Calculated properties

2H-CuInO2 (P63/mmc), under +2.4% shear between [11-20] and [0001] / r²SCAN / theoretical bandgap energy: 0.66 eV
Te (Pm-3m) / GGA-PBEsol / density of states N(E) averaged over approximately E_F ± 0.4 eV: 0.553 states/eV per atom
Na2AuP (Cmcm), +1% uniaxial strain along [001] / GGA-PBE / average volume per atom: 22.3 Å3/atom
ordered Sn0.5Ge0.5Se2 (I-4), +0.75% equibiaxial strain in (001) / GGA-PBE / perpendicular strain ε_⊥ along the (001) normal: -0.770 %
AuO4I (I-42m) / PBEsol+D3(BJ) / density of states N(E) averaged over approximately E_F ± 0.2 eV: 0.208 states/eV per atom
PbTi3O8 (Cmmm) / MACE-MPA-0 (machine-learned potential) / average volume per atom: 11.6 Å3/atom
Li2BiNbO6 (R-3) / GGA-PBE (remark: without LO-TO splitting) / highest phonon wavenumber at q = 0 (without LO–TO splitting): 702 1/cm
La2NiSnO6 (P21/c), +1% equibiaxial strain in (001) / GGA-PBE / total magnetic moment per atom: 0.20 μB per atom